DFT results

Within DD-PBE0 on HSE06 geometries, the (Zr_Hf + Cu_i) complex in monoclinic HfO2 (P21/c) (charge 0, spin 1/2, about C1 symmetry, nucleus: Hf with 7 O at 2.04 to 2.28 Å, 3.45 Å from the atom with the most spin) (remark: this charge is never the stable one) is found to have a N↑ − N↓ in the atom's Voronoi cell of 0.017 electrons.
The (B_Si + Ni_i) complex in diamond cubic Si (Fd-3m) (charge 0, spin 1/2, about Cs symmetry, nucleus: Si with 1 B at 2.17 Å, 3 Si at 2.38 to 2.42 Å and 1 Ni at 2.54 Å, 2.54 Å from the atom with the most spin) was studied in HSE06 hybrid DFT, where its N↑ − N↓ in the atom's Voronoi cell equals 0.007 electrons, its l = 0 projected spin population in the atom's PAW sphere equals 0.002 electrons, its p-orbital spin population in the atom's PAW sphere equals 0.001 electrons and its integrated d spin density inside the atomic PAW sphere equals 0.002 electrons.